Crystal & Case & Method & Remark & Result \\
\hline
P loss from adsorbed MoP(PF$_3$)$_4$ to give Mo(PF$_3$)$_4$* and P* on β-Mo$_2$N(001) with Mo/N termination & - & harmonic transition-state theory on optB88-vdW//rev-vdW-DF2 & the same calculation in rev-vdW-DF2 missed its lab check on barriers; only an estimate, as no saddle converged & log10 of the reverse reaction rate per site in s⁻¹ at unit coverages and 300 °C 3.1 \\
elementary step HCOOH* → CHOH* + O* on C$_2$H$_5$-covered Ru(0001) with 4.9 preadsorbed C$_2$H$_5$ per nm² & lateral cell area: 1.02 nm² & harmonic transition-state theory on optB88-vdW//rev-vdW-DF2 & the same calculation in rev-vdW-DF2 missed its lab check on clean surfaces' barriers; the layer rearranges into a higher form than its reference, and a lower one may exist; an adsorbed state may be short-lived; the layer has a lower arrangement that the search missed; the barrier may be too high, as the path starts above the reactants' lowest state; the search may have missed a lower arrangement of the layer & log10 of the reverse reaction rate per site in s⁻¹ at unit coverages and 300 °C -1.2 \\
reaction MoCp2Cl2* + Si* → MoCp2Cl* + SiCl* on Mo(110) & - & harmonic transition-state theory on RPBE//rev-vdW-DF2 & an adsorbate's ring lies on the surface, and has nearly left its metal; the barrier may be too low, as DFT didn't follow the whole path; the barrier may be far too high, as the path may not begin at the reactant's lowest pose & log10 of the reverse reaction rate per site in s⁻¹ at unit coverages and 300 °C -11.9 \\
reaction Ir(cod)(Cp)* → Ir(Cp)* + cod* on Ir(211) & cod: 1,5-cyclooctadiene & harmonic transition-state theory on optB88-vdW//rev-vdW-DF2 & the same calculation in rev-vdW-DF2 missed its lab check on barriers; the barrier may be far too high, as the path may not begin at the reactant's lowest pose; only an estimate, as no saddle converged & log10 of the reverse reaction rate per site in s⁻¹ at unit coverages and 300 °C -39.2; log10 of the fraction of gas-phase collisions with the surface that lead to reaction at 300 °C -8.8 \\